formula & space group & system & method & density of states within about 0.4 eV of the Fermi energy [states/eV per atom] \\
\hline
Si6C5Ge & Pmm2 & substitutional B on the C site (B_C) (site 3 of 3), with 20% boron & r²SCAN & 0.052 \\